Calculated properties

## BaCuScSe3 (Cmcm), holes
r²SCAN + spin-orbit coupling results
remark: The undoped crystal's own electrons and holes change the coefficient by 10 μV/K or more up to 10¹⁸ per cm³ at 900 K, and the second set's often at heavier doping and lower temperature too. Those values hang on the gap, and on giving electrons and holes the same relaxation time. r2SCAN usually makes a gap too narrow. HSE06 gives these bands a gap of 1.37 eV
(S²σ/τ)_max at T = 300 K subject to abs(S) ≥ 100 μV/K: 3.5 ×10¹⁰ W/(m K² s)